| Formula | Case | Functional | Remark | Result |
|---|---|---|---|---|
| Si(111) with one F on each top Si atom | etch step (*Si)3SiF + HF(g) → (*Si)2SiF2 + *SiH (HF breaking the Si-Si back bond), 1.15 nm^2 surface supercell | r²SCAN+rVV10 | this method missed its lab check on barriers | activation energy from the adsorbed state 1.57 eV; apparent activation barrier relative to the separated reactants 1.40 eV; reverse activation barrier, E_a,rev 1.98 eV; overall barrier height, max(E_j − E_i) for state j after state i 1.57 eV |
| α-cristobalite SiO2(101) with single silanols (one OH per surface Si) at 4.9 per nm² | reaction O-H* + SiMe3(NMe2) + NH3 → O-SiMe3* + HNMe2 + NH3 (first ligand exchange), periodic surface cell, 1.63 nm² | r²SCAN+rVV10 | this method missed its lab check on barriers; the saddle covers only part of the step | activation energy from the adsorbed state 0.83 eV; relative energy of the transition state (zero = separated reactants) -0.82 eV; reverse barrier from the adsorbed products 1.39 eV; overall activation energy, largest rise from any state to a later one, with desorption included 1.29 eV |